rev-vdW-DF2 gives CH3C(O)2CHC(C)O on Ru(10-11) a net Bader charge on the adsorbate of -2.01 e, a work function change on adsorption (one adsorbate per 0.93 nm²) of -0.48 eV and a highest harmonic wavenumber of the adsorbate of 3039 cm-1.

rev-vdW-DF2 predicts that hydrogen adatom on oxygen-precovered rhodium (111) (6.0 × 10¹⁴ O atoms/cm²) (cell cross-section 1.01 nm^2) has a net Bader charge on the adsorbate of -0.12 e, a work function change on adsorption of 0.00 eV and a highest harmonic wavenumber of the adsorbate of 1147 cm-1.

rev-vdW-DF2 predicts that AlH(CH3)2 on Al-terminated theta-phase CuAl2(001) with a preadsorbed copper density of 21.9 × 10¹⁴ atoms/cm² (cell cross-section 1.46 nm^2) (remark: the surface itself rearranges; the layer rearranges into a lower form than its reference; it may split as it lands; the layer has a lower arrangement that the search missed; the layer is metastable) has a net Bader charge on the adsorbate of 0.21 e, a work function change on adsorption of -0.32 eV and a highest harmonic wavenumber of the adsorbate of 3014 cm-1.

r²SCAN+rVV10 predicts that TiCp(OMe)3 adsorbed on α-cristobalite SiO2(101) with 4.9 single silanols per nm² (coverage 0.61 × 10¹⁴ cm⁻², molecular state) has a net Bader charge on the adsorbate of 0.08 e and a vacuum level shift on adsorption of -0.98 eV.

r²SCAN+rVV10 predicts that SiMe3(NMe2) adsorbed on chlorinated monoclinic HfO2(-111), with 2.3 terminal Cl and 6.9 bridging Cl per nm² (coverage 0.76 × 10¹⁴ cm⁻², molecular state) has a net Bader charge on the adsorbate of 0.01 e and a vacuum level shift on adsorption of -0.16 eV.

rev-vdW-DF2 predicts that cyclo[CCHCCHCH] adsorbed on N-terminated ε-TaN(10-11) has a net Bader charge on the adsorbate of -1.61 e, a work function change on adsorption (one adsorbate per 1.12 nm²) of 0.10 eV and a highest harmonic wavenumber of the adsorbate of 3125 cm-1.

rev-vdW-DF2 predicts that CH3OH(ads) on F-precovered Ir(111) with an F areal density of 3.9 × 10^14 cm⁻² (cell cross-section 1.03 nm^2) has a net Bader charge on the adsorbate of 0.19 e, a work function change on adsorption of -0.86 eV and a highest harmonic wavenumber of the adsorbate of 3037 cm-1.

rev-vdW-DF2 gives Ru(acac)2 adsorbed on Ru/Si-terminated CsCl-type RuSi(110) (acac: acetylacetonate) a net Bader charge on the adsorbate of -0.38 e, a work function change on adsorption (one adsorbate per 1.7 nm²) of -1.19 eV and a highest harmonic wavenumber of the adsorbate of 3061 cm-1.

r²SCAN+rVV10 gives Hf(OiPr)4 adsorbed on β-Si3N4(0001) with 6.0 NH2 and 6.0 NH per nm² (coverage 0.67 × 10¹⁴ cm⁻², molecular state) a net Bader charge on the adsorbate of -0.06 e and a vacuum level shift on adsorption of 0.24 eV.

rev-vdW-DF2 predicts that CH3CO adsorbed on Cu(111) has a net Bader charge on the adsorbate of -0.29 e, a work function change on adsorption (one adsorbate per 0.9 nm²) of -0.45 eV and a highest harmonic wavenumber of the adsorbate of 3023 cm-1.

r²SCAN+rVV10 predicts that acetylacetone (enol) adsorbed on bare TiN(100) (coverage 0.86 per nm², intact) has a net Bader charge on the adsorbate of -1.18 e and a work function change on adsorption of 0.40 eV.

r²SCAN+rVV10 gives Si(OEt)4 adsorbed on bare Ge(100), with buckled dimers (p(2×2)) (coverage 0.78 × 10¹⁴ cm⁻², molecular state) a net Bader charge on the adsorbate of -0.04 e and a vacuum level shift on adsorption of -0.81 eV.

r²SCAN+rVV10 predicts that isobutene adsorbed on hydroxylated α-Al2O3(0001), with 15.3 bridging OH per nm² (coverage 0.73 per nm², intact) has a net Bader charge on the adsorbate of 0.02 e and a vacuum level shift on adsorption of -0.02 eV.

rev-vdW-DF2 predicts that SiClOC(CH3)(CHC(CH3)(O)) adsorption on Si-terminated CoSi2(111) has a net Bader charge on the adsorbate of -1.17 e, a work function change on adsorption (one adsorbate per 1.12 nm²) of -0.41 eV and a highest harmonic wavenumber of the adsorbate of 3037 cm-1.

rev-vdW-DF2 predicts that BHN(CH3)2 on Mo(111) has a net Bader charge on the adsorbate of -0.73 e, a work function change on adsorption (one adsorbate per 1.2 nm²) of -0.50 eV and a highest harmonic wavenumber of the adsorbate of 3003 cm-1.

rev-vdW-DF2 predicts that CH3CHCH3 adsorbed on the TiSi2 (131) facet terminated by silicon and titanium (C54 structure, a axis shortest, c axis longest) has a net Bader charge on the adsorbate of -0.63 e, a work function change on adsorption (one adsorbate per 1.11 nm²) of -0.44 eV and a highest harmonic wavenumber of the adsorbate of 2997 cm-1.

r²SCAN+rVV10 predicts that SiMe2Cl2 adsorbed on hydroxylated monoclinic ZrO2(-111), with 4.5 bridging OH per nm² (coverage 0.75 × 10¹⁴ cm⁻², molecular state) (remark: partly dissociated, with a bond stretched by over 18%; at best metastable, as a reacted form is lower in r2SCAN+rVV10; a bond of the surface opens) has a net Bader charge on the adsorbate of 0.09 e and a vacuum level shift on adsorption of 0.56 eV.

rev-vdW-DF2 predicts that SiH3SiH2 adsorbed on the O-precovered (7.3 nm⁻²), Si-terminated (112) surface of tetragonal MoSi2 (cell cross-section 1.24 nm^2) (remark: the surface itself rearranges; the layer rearranges into a lower form than its reference; the layer has a lower arrangement that the search missed; may include a further rebuilding of the surface) has a net Bader charge on the adsorbate of 0.05 e, a work function change on adsorption of -0.05 eV and a highest harmonic wavenumber of the adsorbate of 2175 cm-1.

r²SCAN+rVV10 predicts that SiHMe3 adsorbed on bare NiAl(110) (coverage 1.08 per nm², intact) has a net Bader charge on the adsorbate of 0.04 e and a work function change on adsorption of -1.00 eV.

rev-vdW-DF2 gives surface-bound CCN on aluminum-terminated Al3Ta(110) a net Bader charge on the adsorbate of -2.26 e, a work function change on adsorption (one adsorbate per 1.4 nm²) of 0.38 eV and a highest harmonic wavenumber of the adsorbate of 1871 cm-1.

r²SCAN+rVV10 gives AlCl3 on fluorinated bixbyite In2O3(111) (10.1 F/nm²) (coverage 0.56 × 10¹⁴ cm⁻², molecular state) (remark: one of several forms of this termination; a bond of the surface opens) a net Bader charge on the adsorbate of 0.19 e and a vacuum level shift on adsorption of 0.13 eV.

r²SCAN+rVV10 predicts that benzene adsorbed on Si(100)-(2×1), with one Cl on each dimer atom (coverage 0.85 × 10¹⁴ cm⁻², molecular state) has a net Bader charge on the adsorbate of 0.02 e and a vacuum level shift on adsorption of -0.04 eV.